interstitial H near the interface of amorphous Al2O3 on amorphous InGaZn4O7, 0.8 Å into the amorphous Al2O3 from interface 1, bonded to 1 O at charge +1, bonded to 1 Ga at charge -1 by TASK (remark: one site in one model; includes a wider rearrangement of the stack; the same calculation in HSE06 missed its lab check) => (+1/-1) charge transition level above the VBM of amorphous InGaZn$_4$O$_7$ 2.16 eV
N-on-O substitutional defect near the amorphous HfO$_2$/amorphous InGaZn$_4$O$_7$ heterointerface, 6.7 Å into the amorphous InGaZn4O7 from interface 1 by TASK (remark: one site in one model; the glass itself may hold the carrier; includes a wider rearrangement of the stack; the same calculation in HSE06 missed its lab check) => (+3/+2) charge transition level above the VBM of amorphous InGaZn$_4$O$_7$ 0.50 eV, (+2/+1) charge transition level above the VBM of amorphous InGaZn$_4$O$_7$ 0.72 eV, (+2/0) charge transition level above the VBM of amorphous InGaZn$_4$O$_7$ 0.74 eV, (+1/-1) charge transition level above the VBM of amorphous InGaZn$_4$O$_7$ 0.76 eV